{"compound": "Rb2P2MnS6", "space_group": "P21/c", "method": "GGA-PBEsol", "largest spin moment on one atom [μB]": 4.313}
{"compound": "Sr3Zn3Si2Ge", "space_group": "R32", "method": "HSE", "bulk modulus [GPa]": 50}
{"compound": "orthorhombic Hf1 Sc4 Y1(010) surface", "space_group": "Amm2, no. 38", "system": "9.8 Å thick film", "method": "r²SCAN", "density of states within about 0.2 eV of the Fermi level [states/eV per atom]": 1.426}
{"compound": "monoclinic Mg1 O6 Sn4 Zn1", "space_group": "Pm, no. 6", "method": "WC", "calculated band gap [eV]": 1.21}